First-principles data

| formula | space group | system | functional | energy of formation [eV] |
|---|---|---|---|---|
| TaNi14Zn | P4/mmm | neutral Zn-on-Ni antisite (site 5 of 5), 32-atom cell, from the pure elements | DFT-PBEsol | -0.30 |
| SrMg9Pd3 | P-1 | neutral Mg vacancy (next to 7 Mg and 3 Pd), 26-atom cell, from the pure elements | DFT-PBEsol | 1.11 |